Simulation summary

formula  system  theory  remark  result
wurtzite-type ZnO(10-10), clean surface  reaction Zn(hfac)2* + 2 H* (on O) → Zn vacancy holding 2 H + Zn(hfac)2(g) at a top Zn atom (originally bonded to 3 O), periodic surface cell, 1.34 nm² in area  RPBE//r2SCAN+rVV10  not checked against measurements; a state may be metastable; a structure isn't fully relaxed; crowded by its periodic images  desorption energy of the etch product 0.29 eV
bare Co(0001) surface  ordered monolayer of the carboxylic acid C9H18O2 (R-COOH → RCOO* + ½ H2, R = octyl), 4.76 × 10¹⁴ molecules/cm², 1 per cell  r2SCAN+rVV10 on rev-vdW-DF2 geometries  this kind of calculation missed its lab check; such changes were mostly too negative  change in work function on coating -1.70 eV
Si(111), with one OH on each top Si atom  reaction O-H* + SiMe3(NMe2) → O-SiMe3* + HNMe2 (first ligand exchange), slab model with a 1.15 nm² lateral cell  ωB97M-V//r2SCAN+rVV10 with a CCSD(T) cluster correction  r2SCAN+rVV10 missed its lab check on barriers  activation barrier (from the adsorbed state) 0.46 eV; transition-state energy (relative to the separated reactants) -0.26 eV; reverse barrier (from the adsorbed products) 1.06 eV; overall barrier (largest rise from any state to a later one, desorption included) 0.46 eV
In-Ga-O in the amorphous phase (In:Ga at. ratio 1:1)  O atom (bonded to 1 In and 2 Ga; 3.74 Å from the defect) at an O vacancy (charge +2; the missing O was bonded to 4 In; nearest metals In at 2.1 Å, In at 2.2 Å, In at 2.5 Å, In at 2.7 Å and Ga at 3.7 Å)  LAK on r2SCAN geometries  such values missed their lab check; a learned potential made the glass  quadrupole coupling C_Q of ¹⁷O 4.10 MHz